Relaxed structures from a DFT study of the N vacancy at the threading edge (a-type) dislocation in GaN (P63mc)

They can include metastable forms and reference structures, such as a clean host or a free molecule. Learned potentials proposed many of the starting structures, and made any amorphous part.

The defect in the dipole's cell (Ga340N339, charge +2, net moment 1 μB), relaxed in r2SCAN:
679
Lattice="27.1075 0 -0.0001 1.6682 27.6389 -0.0003 0 0 10.3674" pbc="T T T"
Ga 22.682 0.172 0.007
Ga 26.034 0.226 0.006
Ga 19.338 0.253 0.011
Ga 2.318 0.378 0.005
Ga 15.931 0.455 0.009
Ga 5.726 0.555 0.004
Ga 12.527 0.665 0.007
Ga 9.142 0.754 0.007
Ga 21.047 2.917 0.002
Ga 24.341 2.896 0.001
Ga 0.549 2.968 0
Ga 17.731 3.028 0.001
Ga 14.356 3.225 0.001
Ga 10.904 3.483 0.006
Ga 3.441 8.588 0.001
Ga 1.614 17.019 0
Ga 4.618 17.246 0.003
Ga 16.921 17.212 0.007
Ga 7.686 17.388 0.001
Ga 10.787 17.43 0
Ga 13.879 17.37 0.004
Ga 21.714 19.653 0.033
Ga 26.95 19.744 0.026
Ga 2.911 19.95 0.009
Ga 18.614 19.933 0.03
Ga 6.042 20.097 0.005
Ga 15.516 20.09 0.014
Ga 9.206 20.176 0.004
Ga 12.372 20.174 0.007
Ga 24.465 22.317 0.043
Ga 27.955 22.541 0.005
Ga 4.211 22.727 0.007
Ga 17.309 22.76 0.023
Ga 7.525 22.865 0.005
Ga 10.799 22.919 0.006
Ga 14.057 22.883 0.011
Ga 22.662 25.093 0.025
Ga 26.062 25.108 0.011
Ga 2.379 25.287 0.009
Ga 19.176 25.355 0.022
Ga 5.774 25.461 0.007
Ga 15.804 25.529 0.014
Ga 9.147 25.614 0.007
Ga 12.467 25.641 0.008
Ga 20.441 22.678 0.127
N 5.304 5.904 1.944
N 9.737 6.588 1.945
N 21.207 8.418 1.944
N 24.328 8.379 1.944
N 27.45 8.444 1.945
N 3.435 8.601 1.947
N 18.123 8.554 1.944
N 6.475 8.782 1.942
N 15.1 8.762 1.937
N 12.216 9.089 1.895
N 9.264 9.32 1.867
N 22.794 11.162 1.935
N 25.859 11.174 1.935
N 1.786 11.334 1.939
N 19.759 11.298 1.938
N 4.789 11.549 1.94
N 16.767 11.521 1.938
N 13.81 11.773 1.925
N 7.701 11.883 1.917
N 10.811 11.965 1.908
N 24.325 13.891 1.917
N 21.319 14.02 1.929
N 27.325 14.054 1.93
N 3.197 14.308 1.941
N 18.351 14.284 1.94
N 15.365 14.501 1.938
N 6.169 14.561 1.934
N 9.244 14.677 1.93
N 12.342 14.665 1.931
N 22.866 16.702 1.917
N 25.772 16.737 1.918
N 1.595 17.048 1.939
N 19.949 17.034 1.931
N 16.943 17.24 1.948
N 4.6 17.269 1.942
N 7.678 17.4 1.942
N 10.791 17.441 1.942
N 13.895 17.388 1.945
N 22.679 0.139 1.973
N 19.34 0.212 1.977
N 26.023 0.184 1.971
N 2.311 0.335 1.968
N 15.948 0.405 1.974
N 5.724 0.511 1.969
N 12.537 0.625 1.977
N 9.142 0.726 1.981
N 0.545 2.94 1.963
N 21.046 2.893 1.965
N 24.338 2.873 1.963
N 17.732 2.999 1.966
N 3.906 3.083 1.965
N 14.358 3.191 1.969
N 7.341 3.308 1.964
N 10.905 3.446 1.984
N 22.716 5.616 1.955
N 25.942 5.632 1.954
N 2.066 5.732 1.955
N 19.489 5.683 1.956
N 16.244 5.828 1.958
N 12.958 6.061 1.962
N 21.824 19.736 1.952
N 26.838 19.744 1.962
N 2.871 19.95 1.95
N 18.676 19.948 1.966
N 6.027 20.094 1.951
N 15.544 20.096 1.96
N 9.204 20.174 1.952
N 12.382 20.175 1.955
N 24.36 22.217 2.016
N 20.749 22.496 1.995
N 27.922 22.496 1.973
N 4.198 22.696 1.965
N 17.379 22.721 1.98
N 7.52 22.844 1.963
N 10.803 22.902 1.964
N 14.077 22.863 1.969
N 22.652 25.051 1.993
N 26.04 25.052 1.981
N 2.365 25.24 1.971
N 19.224 25.27 1.982
N 5.767 25.423 1.967
N 15.827 25.486 1.977
N 9.143 25.586 1.971
N 12.474 25.614 1.974
Ga 22.688 2 2.596
Ga 26.007 2.038 2.595
Ga 19.368 2.075 2.597
Ga 2.255 2.172 2.597
Ga 5.639 2.328 2.609
Ga 16.002 2.256 2.598
Ga 12.585 2.486 2.601
Ga 9.149 2.603 2.61
Ga 21.085 4.741 2.593
Ga 24.332 4.719 2.593
Ga 0.475 4.782 2.594
Ga 17.826 4.848 2.591
Ga 3.717 4.914 2.601
Ga 14.528 5.036 2.588
Ga 11.121 5.322 2.591
Ga 19.619 7.523 2.592
Ga 22.755 7.455 2.592
Ga 25.908 7.47 2.592
Ga 1.939 7.569 2.596
Ga 5.031 7.731 2.605
Ga 16.528 7.665 2.592
Ga 13.507 7.87 2.587
Ga 8.105 7.998 2.628
Ga 10.671 8.24 2.552
Ga 21.238 10.246 2.59
Ga 24.329 10.205 2.589
Ga 27.421 10.272 2.592
Ga 3.359 10.438 2.592
Ga 18.191 10.393 2.59
Ga 15.196 10.607 2.585
Ga 6.371 10.652 2.587
Ga 12.247 10.891 2.577
Ga 9.279 11.056 2.567
Ga 22.789 12.97 2.587
Ga 25.868 12.983 2.587
Ga 19.756 13.124 2.587
Ga 1.786 13.161 2.587
Ga 4.772 13.396 2.587
Ga 16.782 13.362 2.587
Ga 13.802 13.593 2.585
Ga 7.735 13.681 2.587
Ga 10.792 13.755 2.584
Ga 24.331 15.667 2.569
Ga 21.298 15.828 2.576
Ga 27.343 15.861 2.581
Ga 3.182 16.147 2.592
Ga 18.368 16.122 2.592
Ga 15.368 16.329 2.593
Ga 6.179 16.38 2.591
Ga 9.245 16.492 2.589
Ga 12.328 16.479 2.591
Ga 23.052 18.456 2.613
Ga 25.602 18.489 2.624
Ga 1.432 18.871 2.589
Ga 20.115 18.853 2.589
Ga 4.506 19.094 2.591
Ga 17.043 19.067 2.603
Ga 7.64 19.225 2.591
Ga 13.934 19.213 2.596
Ga 10.791 19.265 2.593
Ga 22.422 21.514 2.603
Ga 26.304 21.528 2.618
Ga 18.955 21.746 2.644
Ga 2.59 21.761 2.596
Ga 5.905 21.92 2.593
Ga 15.673 21.922 2.607
Ga 9.175 22.004 2.594
Ga 12.423 22.005 2.598
Ga 24.355 24.147 2.6
Ga 27.815 24.34 2.595
Ga 20.884 24.365 2.627
Ga 4.117 24.526 2.597
Ga 17.462 24.563 2.611
Ga 7.49 24.68 2.597
Ga 10.811 24.742 2.598
Ga 14.116 24.705 2.602
Ga 22.67 26.94 2.603
Ga 26.027 26.929 2.599
Ga 2.318 27.083 2.598
Ga 19.268 27.13 2.607
Ga 5.721 27.255 2.6
Ga 15.862 27.337 2.603
Ga 9.14 27.435 2.6
Ga 12.487 27.47 2.599
Ga 6.806 4.98 2.714
N 21.088 4.748 4.549
N 24.332 4.729 4.548
N 0.473 4.796 4.547
N 3.728 4.936 4.549
N 17.834 4.855 4.549
N 14.543 5.043 4.549
N 6.963 5.111 4.535
N 19.626 7.516 4.536
N 22.758 7.454 4.538
N 25.908 7.471 4.538
N 1.938 7.564 4.538
N 16.544 7.649 4.532
N 5.024 7.714 4.537
N 13.537 7.844 4.521
N 8.096 7.885 4.538
N 10.707 8.221 4.464
N 21.234 10.238 4.53
N 24.331 10.201 4.53
N 27.428 10.263 4.531
N 3.368 10.418 4.531
N 18.183 10.372 4.53
N 6.38 10.615 4.531
N 15.191 10.582 4.527
N 12.248 10.877 4.503
N 9.286 11.051 4.478
N 22.785 12.967 4.521
N 25.876 12.978 4.522
N 1.806 13.137 4.525
N 19.737 13.101 4.524
N 16.767 13.339 4.53
N 4.789 13.371 4.531
N 13.791 13.578 4.523
N 7.75 13.665 4.517
N 10.79 13.744 4.512
N 24.336 15.673 4.491
N 21.269 15.8 4.501
N 27.371 15.833 4.509
N 3.195 16.125 4.536
N 18.355 16.101 4.536
N 15.36 16.315 4.535
N 6.191 16.366 4.531
N 9.249 16.484 4.529
N 12.324 16.47 4.53
N 22.885 18.453 4.534
N 25.754 18.486 4.549
N 20.051 18.842 4.52
N 1.489 18.862 4.525
N 4.527 19.088 4.539
N 17.03 19.063 4.549
N 7.648 19.224 4.54
N 13.932 19.211 4.545
N 10.794 19.266 4.541
N 22.688 2.013 4.559
N 19.368 2.089 4.56
N 26.008 2.06 4.556
N 2.256 2.203 4.556
N 16.005 2.277 4.561
N 5.654 2.375 4.566
N 12.584 2.513 4.57
N 9.142 2.634 4.58
N 11.148 5.326 4.561
N 22.408 21.498 4.575
N 26.282 21.522 4.587
N 2.574 21.772 4.563
N 19.005 21.77 4.597
N 5.9 21.935 4.555
N 15.694 21.935 4.567
N 9.177 22.017 4.553
N 12.432 22.017 4.556
N 24.352 24.176 4.572
N 20.883 24.365 4.587
N 27.81 24.371 4.562
N 4.112 24.556 4.559
N 17.474 24.583 4.573
N 7.492 24.707 4.56
N 14.122 24.724 4.565
N 10.815 24.762 4.561
N 22.665 26.952 4.571
N 26.029 26.951 4.566
N 2.318 27.116 4.56
N 19.269 27.146 4.57
N 5.723 27.29 4.561
N 15.863 27.361 4.568
N 9.142 27.465 4.567
N 12.487 27.493 4.568
Ga 9.284 9.292 5.134
Ga 22.831 16.608 5.148
Ga 22.683 0.175 5.192
Ga 26.034 0.226 5.189
Ga 19.334 0.253 5.193
Ga 2.319 0.378 5.189
Ga 15.938 0.446 5.193
Ga 5.727 0.554 5.188
Ga 12.529 0.662 5.19
Ga 9.143 0.753 5.19
Ga 21.046 2.917 5.185
Ga 24.341 2.897 5.185
Ga 0.549 2.968 5.184
Ga 17.73 3.027 5.185
Ga 3.91 3.116 5.179
Ga 14.358 3.222 5.184
Ga 7.339 3.375 5.181
Ga 10.905 3.481 5.189
Ga 22.718 5.624 5.181
Ga 25.943 5.641 5.181
Ga 2.069 5.737 5.178
Ga 19.491 5.689 5.18
Ga 16.25 5.834 5.175
Ga 5.339 5.902 5.165
Ga 12.979 6.073 5.172
Ga 9.782 6.66 5.18
Ga 21.206 8.407 5.182
Ga 24.329 8.372 5.181
Ga 27.455 8.434 5.182
Ga 18.121 8.535 5.181
Ga 3.443 8.585 5.184
Ga 6.501 8.741 5.182
Ga 15.105 8.737 5.179
Ga 12.215 9.066 5.157
Ga 22.79 11.143 5.181
Ga 25.867 11.155 5.181
Ga 1.806 11.305 5.182
Ga 19.742 11.268 5.18
Ga 4.81 11.517 5.178
Ga 16.751 11.489 5.178
Ga 13.797 11.749 5.173
Ga 7.724 11.852 5.173
Ga 10.807 11.942 5.167
Ga 24.328 13.869 5.181
Ga 21.291 13.977 5.177
Ga 27.358 14.008 5.181
Ga 18.324 14.244 5.181
Ga 3.226 14.271 5.18
Ga 6.195 14.533 5.181
Ga 15.343 14.472 5.181
Ga 12.329 14.645 5.178
Ga 9.251 14.66 5.177
Ga 25.815 16.644 5.173
Ga 1.63 17.014 5.188
Ga 19.917 16.993 5.189
Ga 4.627 17.247 5.186
Ga 16.92 17.213 5.19
Ga 7.69 17.388 5.184
Ga 10.789 17.431 5.183
Ga 13.881 17.372 5.187
Ga 21.616 19.741 5.163
Ga 27.034 19.758 5.183
Ga 2.931 19.947 5.187
Ga 18.622 19.932 5.198
Ga 6.05 20.097 5.186
Ga 15.522 20.092 5.194
Ga 9.21 20.176 5.186
Ga 12.376 20.175 5.189
Ga 24.411 22.339 5.219
Ga 20.771 22.536 5.225
Ga 27.953 22.554 5.201
Ga 4.211 22.729 5.191
Ga 17.369 22.751 5.206
Ga 7.526 22.866 5.189
Ga 10.804 22.919 5.19
Ga 14.072 22.882 5.194
Ga 22.649 25.106 5.206
Ga 26.062 25.109 5.197
Ga 2.38 25.289 5.193
Ga 19.209 25.314 5.206
Ga 5.775 25.461 5.191
Ga 15.815 25.521 5.197
Ga 9.149 25.614 5.19
Ga 12.47 25.64 5.192
Ga 24.31 19.2 5.459
N 22.829 16.583 7.05
N 0.546 2.941 7.147
N 21.046 2.894 7.148
N 24.339 2.874 7.147
N 3.907 3.084 7.149
N 7.342 3.309 7.147
N 22.716 5.615 7.138
N 25.942 5.631 7.138
N 2.067 5.731 7.138
N 19.488 5.682 7.14
N 16.243 5.827 7.141
N 5.306 5.904 7.128
N 12.958 6.061 7.145
N 9.736 6.588 7.128
N 21.207 8.415 7.128
N 24.328 8.377 7.128
N 27.451 8.441 7.129
N 18.12 8.549 7.127
N 3.437 8.597 7.131
N 6.476 8.78 7.126
N 15.1 8.761 7.121
N 12.216 9.088 7.079
N 9.264 9.319 7.05
N 22.794 11.156 7.118
N 25.86 11.169 7.118
N 1.792 11.323 7.123
N 19.752 11.284 7.12
N 4.792 11.546 7.123
N 16.765 11.517 7.122
N 13.809 11.772 7.109
N 7.702 11.882 7.101
N 10.811 11.964 7.092
N 24.327 13.887 7.107
N 21.299 13.985 7.108
N 27.343 14.026 7.114
N 3.203 14.301 7.124
N 18.345 14.277 7.125
N 15.361 14.499 7.121
N 6.173 14.558 7.118
N 9.245 14.676 7.114
N 12.341 14.664 7.114
N 25.808 16.653 7.085
N 1.609 17.044 7.132
N 19.938 17.03 7.136
N 16.933 17.241 7.131
N 4.612 17.268 7.127
N 7.683 17.4 7.126
N 10.791 17.441 7.126
N 13.891 17.388 7.128
N 21.6 19.75 7.088
N 27.049 19.766 7.11
N 2.947 19.96 7.13
N 18.602 19.958 7.141
N 6.054 20.099 7.133
N 15.518 20.1 7.14
N 9.211 20.176 7.134
N 12.376 20.177 7.137
N 4.211 22.705 7.147
N 7.525 22.847 7.146
N 10.805 22.905 7.147
N 22.68 0.143 7.158
N 19.341 0.216 7.16
N 26.026 0.189 7.154
N 2.313 0.338 7.151
N 15.948 0.405 7.158
N 5.725 0.513 7.152
N 12.537 0.626 7.16
N 9.142 0.727 7.165
N 17.732 3 7.15
N 14.358 3.19 7.153
N 10.905 3.447 7.167
N 24.385 22.281 7.158
N 20.8 22.486 7.207
N 27.95 22.518 7.157
N 17.382 22.728 7.163
N 14.077 22.866 7.152
N 22.653 25.064 7.178
N 26.048 25.066 7.166
N 2.371 25.248 7.155
N 19.228 25.267 7.171
N 5.77 25.427 7.151
N 15.828 25.487 7.161
N 9.145 25.588 7.154
N 12.475 25.615 7.157
N 24.292 19.345 7.296
Ga 10.671 8.239 7.735
Ga 22.715 18.327 7.683
Ga 25.884 18.41 7.734
Ga 22.494 21.446 7.713
Ga 22.688 2.001 7.78
Ga 26.009 2.041 7.779
Ga 19.368 2.076 7.78
Ga 2.256 2.174 7.781
Ga 5.639 2.329 7.793
Ga 16.003 2.256 7.78
Ga 12.585 2.486 7.784
Ga 9.149 2.603 7.793
Ga 21.085 4.742 7.776
Ga 24.332 4.72 7.777
Ga 0.475 4.783 7.778
Ga 17.826 4.848 7.775
Ga 3.718 4.914 7.784
Ga 14.527 5.035 7.771
Ga 11.121 5.322 7.774
Ga 19.619 7.521 7.776
Ga 22.755 7.453 7.775
Ga 25.908 7.469 7.776
Ga 1.94 7.568 7.78
Ga 5.033 7.729 7.79
Ga 16.526 7.663 7.775
Ga 13.506 7.87 7.771
Ga 8.105 7.997 7.812
Ga 21.236 10.243 7.774
Ga 24.33 10.202 7.774
Ga 27.423 10.269 7.776
Ga 3.363 10.432 7.777
Ga 18.186 10.385 7.774
Ga 15.194 10.605 7.769
Ga 6.373 10.651 7.771
Ga 12.246 10.89 7.761
Ga 9.28 11.054 7.751
Ga 22.788 12.964 7.769
Ga 25.87 12.977 7.771
Ga 1.798 13.145 7.776
Ga 19.742 13.104 7.774
Ga 4.777 13.392 7.77
Ga 16.776 13.359 7.771
Ga 13.8 13.592 7.769
Ga 7.738 13.679 7.771
Ga 10.792 13.754 7.768
Ga 24.329 15.668 7.773
Ga 21.27 15.775 7.776
Ga 27.37 15.822 7.781
Ga 3.195 16.14 7.774
Ga 18.353 16.116 7.775
Ga 15.361 16.327 7.776
Ga 6.187 16.376 7.775
Ga 9.247 16.491 7.773
Ga 12.326 16.477 7.775
Ga 1.531 18.884 7.795
Ga 20.018 18.878 7.794
Ga 4.547 19.095 7.78
Ga 17.006 19.071 7.786
Ga 7.654 19.226 7.776
Ga 13.921 19.213 7.78
Ga 10.791 19.265 7.777
Ga 26.348 21.511 7.759
Ga 2.609 21.764 7.775
Ga 18.984 21.76 7.765
Ga 5.913 21.923 7.776
Ga 15.675 21.925 7.779
Ga 9.178 22.005 7.777
Ga 12.424 22.007 7.779
Ga 24.36 24.159 7.783
Ga 20.89 24.339 7.782
Ga 27.821 24.351 7.784
Ga 4.121 24.532 7.781
Ga 17.465 24.565 7.787
Ga 7.492 24.683 7.78
Ga 10.812 24.744 7.781
Ga 14.117 24.707 7.784
Ga 22.668 26.942 7.786
Ga 26.03 26.936 7.782
Ga 2.32 27.088 7.782
Ga 19.271 27.126 7.78
Ga 5.723 27.258 7.784
Ga 15.862 27.338 7.784
Ga 9.141 27.437 7.784
Ga 12.487 27.471 7.783
Ga 6.807 4.98 7.898
Ga 24.185 19.63 9.367
N 10.706 8.222 9.647
N 22.812 18.351 9.602
N 22.972 21.162 9.641
N 22.686 2.011 9.743
N 19.369 2.088 9.744
N 26.009 2.06 9.741
N 2.256 2.203 9.74
N 16.005 2.281 9.744
N 5.654 2.375 9.749
N 21.088 4.748 9.732
N 24.332 4.728 9.732
N 0.474 4.796 9.731
N 3.727 4.936 9.732
N 17.834 4.855 9.732
N 14.543 5.045 9.733
N 6.962 5.111 9.72
N 11.148 5.326 9.745
N 19.626 7.516 9.72
N 22.758 7.454 9.722
N 25.908 7.471 9.722
N 1.937 7.565 9.722
N 16.544 7.649 9.716
N 5.022 7.716 9.721
N 13.537 7.845 9.704
N 8.095 7.885 9.722
N 21.234 10.237 9.714
N 24.331 10.201 9.714
N 27.427 10.265 9.715
N 3.364 10.423 9.717
N 18.183 10.371 9.715
N 6.378 10.616 9.715
N 15.191 10.583 9.711
N 12.248 10.878 9.687
N 9.285 11.052 9.662
N 22.785 12.965 9.704
N 25.876 12.979 9.705
N 19.737 13.099 9.711
N 1.792 13.152 9.714
N 16.768 13.341 9.715
N 4.784 13.374 9.715
N 13.791 13.578 9.707
N 7.747 13.665 9.702
N 10.789 13.744 9.696
N 24.333 15.676 9.693
N 21.282 15.791 9.706
N 27.321 15.872 9.712
N 3.183 16.128 9.718
N 18.356 16.105 9.717
N 15.36 16.315 9.72
N 6.185 16.366 9.716
N 9.247 16.484 9.713
N 12.323 16.47 9.714
N 25.699 18.543 9.663
N 1.455 18.875 9.742
N 20.061 18.882 9.746
N 4.516 19.089 9.729
N 17.027 19.064 9.738
N 7.643 19.224 9.726
N 13.928 19.21 9.73
N 10.791 19.265 9.726
N 26.299 21.523 9.747
N 2.581 21.773 9.743
N 18.938 21.769 9.748
N 5.899 21.935 9.739
N 15.671 21.931 9.744
N 9.175 22.016 9.737
N 12.425 22.015 9.739
N 4.113 24.556 9.744
N 7.491 24.706 9.744
N 14.117 24.725 9.749
N 10.813 24.762 9.744
N 2.318 27.115 9.745
N 19.268 27.16 9.748
N 5.723 27.29 9.745
N 12.583 2.515 9.754
N 9.142 2.635 9.764
N 24.36 24.168 9.77
N 20.882 24.358 9.761
N 27.812 24.368 9.751
N 17.463 24.587 9.757
N 22.662 26.941 9.758
N 26.03 26.952 9.751
N 15.861 27.366 9.751
N 9.142 27.465 9.751
N 12.486 27.495 9.752
Ga 5.338 5.903 10.349
Ga 12.215 9.067 10.341
Ga 9.283 9.293 10.318
Ga 3.91 3.117 10.363
Ga 7.338 3.375 10.364
Ga 22.718 5.624 10.365
Ga 25.943 5.641 10.365
Ga 2.069 5.738 10.362
Ga 19.492 5.689 10.364
Ga 16.25 5.834 10.359
Ga 12.979 6.074 10.356
Ga 9.782 6.661 10.364
Ga 21.207 8.407 10.365
Ga 24.33 8.373 10.365
Ga 27.455 8.436 10.366
Ga 18.121 8.535 10.365
Ga 6.5 8.742 10.366
Ga 15.105 8.737 10.363
Ga 22.79 11.144 10.364
Ga 25.867 11.158 10.365
Ga 1.8 11.315 10.366
Ga 19.742 11.268 10.366
Ga 4.808 11.519 10.362
Ga 16.751 11.49 10.362
Ga 13.797 11.749 10.357
Ga 7.723 11.852 10.357
Ga 10.806 11.942 10.351
Ga 24.329 13.874 10.357
Ga 21.294 13.976 10.365
Ga 27.339 14.036 10.363
Ga 18.327 14.247 10.364
Ga 3.22 14.275 10.365
Ga 6.192 14.534 10.365
Ga 15.343 14.473 10.365
Ga 12.328 14.645 10.363
Ga 9.249 14.66 10.361
Ga 22.848 16.642 10.359
Ga 25.755 16.747 10.359
Ga 19.926 16.994 10.358
